Calculated properties

compound & symmetry & case & method & theoretical E$_{gap}$ [eV] \\
\hline
MoZrGe & Pnma & (001) facet, 16.6 Å slab & r2SCAN-L & 0.00 \\